{"formula": "Al3PAs2(100)", "sg": "C2", "case": "5.9 Å film", "xc": "optPBE-vdW", "remark": "doubtful: it includes the strain energy of another functional's geometry", "surface energy per unit area [J m⁻²]": 0.98}